Computed values

When the (20-1) surface of Cu2Ga2Te3S (C2) (ending in Cu over S, from the bulk band edges) is calculated with r2SCAN+rVV10, the electron affinity χ is 4.14 eV.
We ran DFT (r2SCAN) on the La2Cu2O5(001) surface (No. 15) (terminated by Cu over CuO2, from the bulk band edges) and found that its electron affinity χ is 4.45 eV.
When the MgHgCd2Se4(001) surface (No. 121) (terminated by half a layer of Cd over 2 Se, from the bulk band edges) is calculated with hybrid DFT (HSE06), the electron affinity χ is 4.41 eV.
We ran hybrid DFT (HSE06) on the SrSiS3(11-1) surface (No. 12) (terminated by S over S and SiS, from the bulk band edges) and found that its electron affinity χ is 3.05 eV.
We ran hybrid DFT (HSE06) on the copper tungstate(100) surface (No. 2) (terminated by O over O, CuW, O, O and O, from the bulk band edges) and found that its electron affinity χ is 4.76 eV.
We ran hybrid DFT (HSE06) on the Tl2Au2P2Se6(010) surface (No. 12) (terminated by 2 Se (out of AuSe2) over Au (out of AuSe2) and Tl2P2Se2, from the bulk band edges) and found that its electron affinity χ is 4.20 eV.
We ran DFT (r2SCAN) on the (11-1) surface of Ag2P2O7 (C2/m) (ending in O over O, from the bulk band edges) and found that its electron affinity χ is 7.12 eV.
We ran hybrid DFT (HSE06) on the C6H8Li2O4(001) surface (No. 2) (terminated by H over H and 2 H, from the bulk band edges) and found that its electron affinity χ is 0.16 eV.
We ran hybrid DFT (HSE06) on the (10-11) surface of FeCrO3 (R-3) (ending in O over Fe, from the bulk band edges) and found that its electron affinity χ is 4.23 eV.
We ran hybrid DFT (HSE06) on the Ca3HfZr2N6(100) surface (No. 12) (terminated by N over CaZr, N, N and CaHf, from the bulk band edges) and found that its electron affinity χ is 2.41 eV.
We ran r2SCAN+rVV10 on the RhTe6Br3(02-21) surface (No. 167) (terminated by 2 Te over Te, from the bulk band edges) and found that its electron affinity χ is 4.71 eV.
We ran hybrid DFT (HSE06) on the CdSb2(100) surface (No. 98) (terminated by Sb over 2 Cd, from the bulk band edges) and found that its electron affinity χ is 4.82 eV.
When the (110) surface of Mg6Ge2Si (Immm) (ending in 3 Mg over Ge2Si, from the bulk band edges) is calculated with DFT (r2SCAN), the electron affinity χ is 2.79 eV.
When the Mg2CdO3(10-12) surface (No. 164) (terminated by Mg2CdO3 over Mg2CdO3, from the bulk band edges) is calculated with hybrid DFT (HSE06), the electron affinity χ is 2.19 eV.
When a (210)-oriented surface of galena (lead sulfide) (terminated by half a layer of PbS over PbS, from the bulk band edges) is calculated with hybrid DFT (HSE06), the electron affinity χ is 3.63 eV. Experiment gives PbS (Fm-3m) an electron affinity of 4.6 eV (300 K).
When the Tutton's salt K2Fe(SO4)2·6H2O(010) surface (terminated by O over H, from the bulk band edges) is calculated with hybrid DFT (HSE06), the electron affinity χ is 0.86 eV.